Computed values

Calculations on the (100) surface of MgMnBi2S4Br2 (C2/m) (12.5 Å film) with r²SCAN+SOC (remark: not the ground state; doubtful: it includes the strain energy of another functional's geometry) yield a surface energy of 0.4 J/m2.
Calculations on CdZn₄Se₂Te₃(11-20) (No. 160) (6.3 Å film) with r2SCAN yield a surface energy of 0.3 J/m2.